Simulation summary

[HSE06 hybrid DFT] c-BN, zinc substituting for boron, charge 0, spin 1/2, about C3v symmetry, nucleus: Zn with 4 N at 1.80 to 1.86 Å, part of the defect, 1.86 Å from the atom with the most spin (remark: the isotropic part lacks core polarization): zinc-67 hyperfine interaction along the principal axis of weakest coupling = -13.4 MHz, intermediate-magnitude principal value of the ⁶⁷Zn hyperfine tensor = -67.4 MHz, zinc-67 hyperfine interaction along the principal axis of strongest coupling = -67.4 MHz
[HSE06 hybrid DFT] wurtzite gallium nitride, (Zn_Ga–Cd_Ga) defect complex, charge 0, spin 1, about C1 symmetry, nucleus: Zn with 4 N at 2.00 to 2.02 Å, part of the defect, 2.02 Å from the atom with the most spin (remark: the isotropic part lacks core polarization): zinc-67 hyperfine interaction along the principal axis of weakest coupling = -15.3 MHz, intermediate-magnitude principal value of the ⁶⁷Zn hyperfine tensor = -19.7 MHz, zinc-67 hyperfine interaction along the principal axis of strongest coupling = -25.0 MHz